Calculated properties

1. tetragonal BaZn3Sn(112) surface (space group I4mm): r2SCAN surface energy σ 0.64 J/m2
2. monoclinic Ag2CdSnSe2S2 (space group C2), interstitial nickel atom (Ni_i): r2SCAN+rVV10, against HSE06's band edges defect donor level below the conduction band edge 0.18 eV, deepest defect transition level, from the nearer of the VBM and CBM 0.24 eV